According to HSE06 (partly with r2SCAN force constants) + T-matrix and Boltzmann transport, a Mg dopant on a Ga site (Mg_Ga) in β-gallium(III) oxide (octahedral Ga site, charge -1, no free-carrier scattering, 1e20 defects/cm³) (remark: the same calculation in r2SCAN missed its lab check on dopants that give free carriers; the defect's scattering is probably a little low; the longest shear waves are probably too slow) has an average rate of phonon scattering by defects at 1 THz of 0.055 ns⁻¹. At the HSE06 (partly with r2SCAN force constants) + T-matrix and Boltzmann transport level, a Bi dopant on a C site (Bi_C) in 4H-silicon carbide (4H polytype, hexagonal (h) C site, charge +1, no free-carrier scattering, 1e20 defects/cm³) (remark: the same calculation in r2SCAN missed its lab check on dopants that give free carriers; the defect's scattering is probably a little low; from a small supercell, whose images affect the defect strongly) shows an average rate of phonon scattering by defects at 2 THz of 10 ns⁻¹, an average rate of phonon scattering by defects at 3 THz of 970 ns⁻¹, an average rate of phonon scattering by defects at 4 THz of 150 ns⁻¹, an average rate of phonon scattering by defects at 6 THz of 51 ns⁻¹, an average rate of phonon scattering by defects at 8 THz of 120 ns⁻¹ and an average rate of phonon scattering by defects at 12 THz of 120 ns⁻¹. According to r2SCAN + T-matrix and Boltzmann transport, interstitial F in wurtzite GaN (P63mc) (charge -1, no free-carrier scattering, 1e20 defects/cm³) (remark: this method missed its lab check on dopants that give free carriers; the defect's scattering is probably a little low) has an average rate of phonon scattering by defects at 1 THz of 0.060 ns⁻¹, an average rate of phonon scattering by defects at 1.5 THz of 0.29 ns⁻¹, an average rate of phonon scattering by defects at 2 THz of 0.90 ns⁻¹, an average rate of phonon scattering by defects at 3 THz of 4.4 ns⁻¹, an average rate of phonon scattering by defects at 4 THz of 15 ns⁻¹ and an average rate of phonon scattering by defects at 6 THz of 31 ns⁻¹. According to HSE06 (partly with r2SCAN force constants) + T-matrix and Boltzmann transport, a C dopant on a B site (C_B) in cubic boron nitride (charge +1, no free-carrier scattering, 1e20 defects/cm³) (remark: the same calculation in r2SCAN missed its lab check on dopants that give free carriers; the defect's scattering is probably a little low) has an average rate of phonon scattering by defects at 3 THz of 0.0031 ns⁻¹, an average rate of phonon scattering by defects at 4 THz of 0.011 ns⁻¹, an average rate of phonon scattering by defects at 6 THz of 0.068 ns⁻¹, an average rate of phonon scattering by defects at 8 THz of 0.24 ns⁻¹, an average rate of phonon scattering by defects at 12 THz of 1.6 ns⁻¹ and an average rate of phonon scattering by defects at 16 THz of 6.6 ns⁻¹. At the r2SCAN + T-matrix and Boltzmann transport level, N in an interstitial position (N_i) in zinc-blende gallium(III) arsenide (charge -1, no free-carrier scattering, 1e20 defects/cm³) (remark: this method missed its lab check on dopants that give free carriers; the defect's scattering is probably a little low; rough, as an atom is too loosely held to be harmonic) shows an average rate of phonon scattering by defects at 0.5 THz of 0.34 ns⁻¹, an average rate of phonon scattering by defects at 1 THz of 19 ns⁻¹, an average rate of phonon scattering by defects at 1.5 THz of 140 ns⁻¹, an average rate of phonon scattering by defects at 2 THz of 74 ns⁻¹, an average rate of phonon scattering by defects at 3 THz of 52 ns⁻¹ and an average rate of phonon scattering by defects at 4 THz of 45 ns⁻¹. According to r2SCAN + T-matrix and Boltzmann transport, interstitial Zn in cubic BAs (F-43m) (charge +2, no free-carrier scattering, 1e20 defects/cm³) (remark: this method missed its lab check on dopants that give free carriers) has an average rate of phonon scattering by defects at 1.5 THz of 0.38 ns⁻¹, an average rate of phonon scattering by defects at 2 THz of 1.6 ns⁻¹, an average rate of phonon scattering by defects at 3 THz of 27 ns⁻¹, an average rate of phonon scattering by defects at 4 THz of 130 ns⁻¹, an average rate of phonon scattering by defects at 6 THz of 85 ns⁻¹ and an average rate of phonon scattering by defects at 8 THz of 58 ns⁻¹. According to r2SCAN + T-matrix and Boltzmann transport, N in an interstitial position (N_i) in B1 magnesia (charge -1, no free-carrier scattering, 1e20 defects/cm³) (remark: this method missed its lab check on dopants that give free carriers; the defect's scattering is probably a little low; rough, as an atom is too loosely held to be harmonic) has an average rate of phonon scattering by defects at 2 THz of 15 ns⁻¹, an average rate of phonon scattering by defects at 3 THz of 260 ns⁻¹, an average rate of phonon scattering by defects at 4 THz of 140 ns⁻¹, an average rate of phonon scattering by defects at 6 THz of 150 ns⁻¹, an average rate of phonon scattering by defects at 8 THz of 200 ns⁻¹ and an average rate of phonon scattering by defects at 12 THz of 220 ns⁻¹. According to PBEsol (partly with r2SCAN force constants) + T-matrix and Boltzmann transport, In on Si's site in diamond cubic Si (Fd-3m) (charge -1, no free-carrier scattering, 1e20 defects/cm³) (remark: the same calculation in r2SCAN missed its lab check on dopants that give free carriers) has an average rate of phonon scattering by defects at 1 THz of 0.52 ns⁻¹, an average rate of phonon scattering by defects at 1.5 THz of 6.0 ns⁻¹, an average rate of phonon scattering by defects at 2 THz of 220 ns⁻¹, an average rate of phonon scattering by defects at 3 THz of 61 ns⁻¹, an average rate of phonon scattering by defects at 4 THz of 86 ns⁻¹ and an average rate of phonon scattering by defects at 6 THz of 80 ns⁻¹. According to PBEsol (partly with r2SCAN force constants) + T-matrix and Boltzmann transport, a Sb dopant on an Al site (Sb_Al) in zinc-blende aluminum arsenide (neutral, 1e20 defects/cm³) (remark: the same calculation in r2SCAN missed its lab check; from a small supercell, whose images affect the defect strongly) has an average rate of phonon scattering by defects at 0.5 THz of 0.35 ns⁻¹, an average rate of phonon scattering by defects at 1 THz of 18 ns⁻¹, an average rate of phonon scattering by defects at 1.5 THz of 160 ns⁻¹, an average rate of phonon scattering by defects at 2 THz of 110 ns⁻¹, an average rate of phonon scattering by defects at 3 THz of 65 ns⁻¹ and an average rate of phonon scattering by defects at 4 THz of 52 ns⁻¹. At the PBEsol (partly with r2SCAN force constants) + T-matrix and Boltzmann transport level, a Mn dopant on an Al site (Mn_Al) in w-aluminum nitride (neutral, 4 unpaired electrons, 1e20 defects/cm³) (remark: the same calculation in r2SCAN missed its lab check; leaves out scattering by the defect's spin or reorientation; sensitive to a small gap between the defect's levels) shows an average rate of phonon scattering by defects at 2 THz of 2.5 ns⁻¹, an average rate of phonon scattering by defects at 3 THz of 20 ns⁻¹, an average rate of phonon scattering by defects at 4 THz of 140 ns⁻¹, an average rate of phonon scattering by defects at 6 THz of 170 ns⁻¹, an average rate of phonon scattering by defects at 8 THz of 94 ns⁻¹ and an average rate of phonon scattering by defects at 12 THz of 77 ns⁻¹. At the HSE06 (partly with r2SCAN force constants) + T-matrix and Boltzmann transport level, Co in an interstitial position (Co_i) in carbon (Fd-3m) (charge -1, no free-carrier scattering, 1e20 defects/cm³) (remark: the same calculation in r2SCAN missed its lab check on dopants that give free carriers; from a small supercell, whose images affect the defect strongly) shows an average rate of phonon scattering by defects at 4 THz of 7.0 ns⁻¹, an average rate of phonon scattering by defects at 6 THz of 590 ns⁻¹, an average rate of phonon scattering by defects at 8 THz of 240 ns⁻¹, an average rate of phonon scattering by defects at 12 THz of 110 ns⁻¹, an average rate of phonon scattering by defects at 16 THz of 200 ns⁻¹ and an average rate of phonon scattering by defects at 24 THz of 180 ns⁻¹. At the PBEsol (partly with r2SCAN force constants) + T-matrix and Boltzmann transport level, an Al dopant on an In site (Al_In) in bixbyite indium(III) oxide (S6-symmetric In site, neutral, 1e20 defects/cm³) (remark: the same calculation in r2SCAN missed its lab check) shows an average rate of phonon scattering by defects at 0.5 THz of 0.015 ns⁻¹, an average rate of phonon scattering by defects at 1 THz of 0.23 ns⁻¹, an average rate of phonon scattering by defects at 1.5 THz of 1.2 ns⁻¹, an average rate of phonon scattering by defects at 2 THz of 4.0 ns⁻¹, an average rate of phonon scattering by defects at 3 THz of 27 ns⁻¹ and an average rate of phonon scattering by defects at 4 THz of 38 ns⁻¹. At the PBEsol (partly with r2SCAN force constants) + T-matrix and Boltzmann transport level, Al on Si's site in β-Si3N4 (P63/m) (charge -1, no free-carrier scattering, 1e20 defects/cm³) (remark: the same calculation in r2SCAN missed its lab check on dopants that give free carriers; the defect's scattering is probably a little low; this method makes the pure crystal's conductivity far too high) shows an average rate of phonon scattering by defects at 2 THz of 0.16 ns⁻¹, an average rate of phonon scattering by defects at 3 THz of 1.5 ns⁻¹, an average rate of phonon scattering by defects at 4 THz of 2.3 ns⁻¹, an average rate of phonon scattering by defects at 6 THz of 19 ns⁻¹, an average rate of phonon scattering by defects at 8 THz of 48 ns⁻¹ and an average rate of phonon scattering by defects at 12 THz of 43 ns⁻¹. At the r2SCAN + T-matrix and Boltzmann transport level, a Ta dopant on an In site (Ta_In) in cubic indium(III) arsenide (F-43m) (charge +2, no free-carrier scattering, 1e20 defects/cm³) (remark: this method missed its lab check on dopants that give free carriers; the defect's scattering is probably a little low; the change in the bonds probably reaches beyond the atoms calculated; the host's gap nearly or wholly closes in this functional) shows an average rate of phonon scattering by defects at 0.5 THz of 0.14 ns⁻¹, an average rate of phonon scattering by defects at 1 THz of 6.4 ns⁻¹, an average rate of phonon scattering by defects at 1.5 THz of 38 ns⁻¹ and an average rate of phonon scattering by defects at 2 THz of 56 ns⁻¹. At the r2SCAN + T-matrix and Boltzmann transport level, a Ta dopant on a Hf site (Ta_Hf) in monoclinic hafnia (charge +1, no free-carrier scattering, 1e20 defects/cm³) (remark: this method missed its lab check on dopants that give free carriers; the defect's scattering is probably a little low; the change in the bonds probably reaches beyond the atoms calculated; the host's anharmonic force constants fit less well than usual) shows an average rate of phonon scattering by defects at 1.5 THz of 0.19 ns⁻¹, an average rate of phonon scattering by defects at 2 THz of 0.69 ns⁻¹, an average rate of phonon scattering by defects at 3 THz of 4.7 ns⁻¹, an average rate of phonon scattering by defects at 4 THz of 9.9 ns⁻¹, an average rate of phonon scattering by defects at 6 THz of 14 ns⁻¹ and an average rate of phonon scattering by defects at 8 THz of 28 ns⁻¹. According to r2SCAN + T-matrix and Boltzmann transport, Fe on Zn's site in ZnInGaO4 (R3m) (ordered model, charge +1, 5 unpaired electrons, no free-carrier scattering, 1e20 defects/cm³) (remark: this method missed its lab check on dopants that give free carriers; the defect's scattering is probably a little low; leaves out scattering by the defect's spin or reorientation; the real, disordered material conducts heat much less well) has an average rate of phonon scattering by defects at 0.5 THz of 0.0028 ns⁻¹, an average rate of phonon scattering by defects at 1 THz of 0.041 ns⁻¹, an average rate of phonon scattering by defects at 1.5 THz of 0.26 ns⁻¹, an average rate of phonon scattering by defects at 2 THz of 1.2 ns⁻¹, an average rate of phonon scattering by defects at 3 THz of 15 ns⁻¹ and an average rate of phonon scattering by defects at 4 THz of 17 ns⁻¹. According to r2SCAN + T-matrix and Boltzmann transport, zinc vacancies in wurtzite zinc(II) oxide (P6_3mc) (charge -2, no free-carrier scattering, 1e20 defects/cm³) (remark: this method missed its lab check on dopants that give free carriers; the defect's scattering is probably a little low; the longest shear waves are probably too slow; a lower structure may have been missed; this charge state may not be the stable one; rough, as an atom is too loosely held to be harmonic) has an average rate of phonon scattering by defects at 0.5 THz of 1.0 ns⁻¹ and an average rate of phonon scattering by defects at 1 THz of 13 ns⁻¹. At the PBEsol (partly with r2SCAN force constants) + T-matrix and Boltzmann transport level, Pt on Si's site in zinc-blende GeSi (F-43m) (ordered model, neutral, 1e20 defects/cm³) (remark: the same calculation in r2SCAN missed its lab check; rough, as its electronic state depends on the k-points; the real, disordered material conducts heat much less well; rough, as an atom is too loosely held to be harmonic; the force constants are rough) shows an average rate of phonon scattering by defects at 0.5 THz of 29 ns⁻¹, an average rate of phonon scattering by defects at 1 THz of 21 ns⁻¹, an average rate of phonon scattering by defects at 1.5 THz of 58 ns⁻¹, an average rate of phonon scattering by defects at 2 THz of 190 ns⁻¹, an average rate of phonon scattering by defects at 3 THz of 95 ns⁻¹ and an average rate of phonon scattering by defects at 4 THz of 90 ns⁻¹. According to r2SCAN + T-matrix and Boltzmann transport, interstitial H in wurtzite InN (P63mc) (charge +1, no free-carrier scattering, 1e20 defects/cm³) (remark: this method missed its lab check on dopants that give free carriers; the defect's scattering is probably a little low; rough, as an atom is too loosely held to be harmonic) has an average rate of phonon scattering by defects at 0.5 THz of 0.014 ns⁻¹, an average rate of phonon scattering by defects at 1 THz of 0.28 ns⁻¹, an average rate of phonon scattering by defects at 1.5 THz of 2.4 ns⁻¹, an average rate of phonon scattering by defects at 2 THz of 22 ns⁻¹, an average rate of phonon scattering by defects at 3 THz of 43 ns⁻¹ and an average rate of phonon scattering by defects at 4 THz of 31 ns⁻¹. At the r2SCAN + T-matrix and Boltzmann transport level, a N dopant on an O site (N_O) in corundum (aluminum oxide) (charge -1, no free-carrier scattering, 1e20 defects/cm³) (remark: this method missed its lab check on dopants that give free carriers; the defect's scattering is probably a little low) shows an average rate of phonon scattering by defects at 2 THz of 0.022 ns⁻¹, an average rate of phonon scattering by defects at 3 THz of 0.13 ns⁻¹, an average rate of phonon scattering by defects at 4 THz of 0.50 ns⁻¹, an average rate of phonon scattering by defects at 6 THz of 5.4 ns⁻¹, an average rate of phonon scattering by defects at 8 THz of 25 ns⁻¹ and an average rate of phonon scattering by defects at 12 THz of 72 ns⁻¹. At the PBEsol (partly with r2SCAN force constants) + T-matrix and Boltzmann transport level, Si in an interstitial position (Si_i) in zinc-blende gallium(III) phosphide (F-43m) (charge +2, no free-carrier scattering, 1e20 defects/cm³) (remark: the same calculation in r2SCAN missed its lab check on dopants that give free carriers; the defect's scattering is probably a little low; from a small supercell, whose images affect the defect strongly) shows an average rate of phonon scattering by defects at 0.5 THz of 0.0060 ns⁻¹, an average rate of phonon scattering by defects at 1 THz of 0.12 ns⁻¹, an average rate of phonon scattering by defects at 1.5 THz of 1.2 ns⁻¹, an average rate of phonon scattering by defects at 2 THz of 12 ns⁻¹ and an average rate of phonon scattering by defects at 3 THz of 85 ns⁻¹. At the HSE06 (partly with r2SCAN force constants) + T-matrix and Boltzmann transport level, Fe in an interstitial position (Fe_i) in rutile stannic oxide (P4_2/mnm) (charge +3, 5 unpaired electrons, no free-carrier scattering, 1e20 defects/cm³) (remark: the same calculation in r2SCAN missed its lab check on dopants that give free carriers; the defect's scattering is probably a little low; leaves out scattering by the defect's spin or reorientation) shows an average rate of phonon scattering by defects at 1.5 THz of 6.0 ns⁻¹, an average rate of phonon scattering by defects at 2 THz of 55 ns⁻¹, an average rate of phonon scattering by defects at 3 THz of 140 ns⁻¹, an average rate of phonon scattering by defects at 4 THz of 140 ns⁻¹, an average rate of phonon scattering by defects at 6 THz of 150 ns⁻¹ and an average rate of phonon scattering by defects at 8 THz of 160 ns⁻¹. At the HSE06 (partly with r2SCAN force constants) + T-matrix and Boltzmann transport level, Bi on a lattice site (Bi_Ge) in diamond-cubic germanium (charge +1, no free-carrier scattering, 1e20 defects/cm³) (remark: the same calculation in r2SCAN missed its lab check on dopants that give free carriers) shows an average rate of phonon scattering by defects at 0.5 THz of 0.046 ns⁻¹, an average rate of phonon scattering by defects at 1 THz of 1.3 ns⁻¹, an average rate of phonon scattering by defects at 1.5 THz of 49 ns⁻¹, an average rate of phonon scattering by defects at 2 THz of 64 ns⁻¹, an average rate of phonon scattering by defects at 3 THz of 36 ns⁻¹ and an average rate of phonon scattering by defects at 4 THz of 14 ns⁻¹. According to r2SCAN + T-matrix and Boltzmann transport, a N dopant on an O site (N_O) in wurtzite beryllia (P6_3mc) (charge -1, no free-carrier scattering, 1e20 defects/cm³) (remark: this method missed its lab check on dopants that give free carriers; the defect's scattering is probably a little low; the change in the bonds probably reaches beyond the atoms calculated) has an average rate of phonon scattering by defects at 3 THz of 0.026 ns⁻¹, an average rate of phonon scattering by defects at 4 THz of 0.11 ns⁻¹, an average rate of phonon scattering by defects at 6 THz of 0.74 ns⁻¹, an average rate of phonon scattering by defects at 8 THz of 2.6 ns⁻¹, an average rate of phonon scattering by defects at 12 THz of 22 ns⁻¹ and an average rate of phonon scattering by defects at 16 THz of 28 ns⁻¹.